Compound & Space group & Functional & Result \\
\hline
Ti₃W₃B₄ & Amm2 & r2SCAN meta-GGA & reflectance at 450 nm 50 %; reflectance at 550 nm 54 %; reflectance at 633 nm 53 %; reflectance at 650 nm 53 % \\
AgSbS₂ & P2₁/m & r2SCAN+rVV10 & S 3p-band center vs. VBM (occupied states) -3.15 eV \\
LiBiNpS₄ & Imma & r2SCAN+rVV10 & conduction-band density-of-states effective mass 8.9 mₑ; conduction band effective density of states N_c at 300 K 6.6e+20 cm^-3; energy of the next same-spin conduction band above the lowest conduction band 0.00 eV; m_h* 0.78 mₑ; DOS effective mass m*_DOS (holes) 0.80 mₑ; VB effective density of states at 300 K 1.8e+19 cm^-3 \\
CoV3(PO4)6 & P1 & r2SCAN+U & per-atom electron population of the occupied O(2p) states 4.9; O 2p-band center vs. VBM (occupied states) -3.08 eV \\
Ca2Au2Hg3 & Cmmm & r2SCAN meta-GGA & mean atoms-in-molecules (AIM) charge on Ca 1.44 e; mean atoms-in-molecules (AIM) charge on Au -0.98 e; mean atoms-in-molecules (AIM) charge on Hg -0.31 e \\
Ag₂MnPuO₆ & R3̄ & HSE06 hybrid DFT & calculated VBM–CBM gap 1.11 eV \\
RhAu₈ & I4/mmm & r2SCAN meta-GGA & (ρλ)_max (worst transport axis) 11.2 ×10⁻¹⁶ Ω m² \\
Y3MgPd4 & P4/mmm & r2SCAN meta-GGA & color coordinate L* 78; CIELAB a* 7; yellowness (b*) 22; C* value in CIELAB color space 23 \\
HoNiO₃ & Pnma & r2SCAN+U & per-atom electron population of the occupied Ho(5d) states 1.2; centre of gravity of the occupied Ho 5d states with respect to the Fermi energy -3.64 eV; per-atom electron population of the occupied Ni(3d) states 8.1; centre of gravity of the occupied Ni 3d states with respect to the Fermi energy -3.78 eV; per-atom electron population of the occupied O(2p) states 5.0; centre of gravity of the occupied O 2p states with respect to the Fermi energy -3.08 eV \\
CsRb₂CoCl₅ & I4/mcm & r2SCAN+U+rVV10 & conduction-band density-of-states effective mass 21 mₑ; conduction band effective density of states N_c at 300 K 2.5e+21 cm^-3; energy of the next same-spin conduction band above the lowest conduction band 0.04 eV; m_h* 7.8 mₑ; DOS effective mass m*_DOS (holes) 12 mₑ; VB effective density of states at 300 K 1e+21 cm^-3 \\
SrAgAl₂Si & Imm2 & r2SCAN meta-GGA & elastic constant C11 129 GPa; elastic constant C12 32.2 GPa; elastic constant C13 44.8 GPa; elastic constant C22 121 GPa; elastic constant C23 36.6 GPa; elastic constant C33 149 GPa \\
Mg₆RhAg₂ & P3̄m1 & r2SCAN meta-GGA & electric field gradient (EFG) V_zz at rhodium nuclei 0.21 ×10²¹ V/m²; EFG asymmetry (Rh) 0.00; electric field gradient (EFG) V_zz at silver nuclei -0.83 ×10²¹ V/m²; EFG asymmetry (Ag) 0.00 \\